DFT results

Q: What does DD-PBE0 on HSE06 geometries give for Hg on the Sn site (Hg_Sn) in rutile SnO2 in P4_2/mnm (charge +1, spin 1/2, about C2h symmetry, nucleus: Sn with 6 O at 2.03 to 2.07 Å, 2.04 Å from the atom with the most spin, mean of 2 alike) (remark: the isotropic part lacks core polarization)?
A: The a_iso(¹¹⁹Sn) is 145 MHz and the anisotropic ¹¹⁹Sn hyperfine coupling constant b (A∥ = a + 2b) is -2.50 MHz.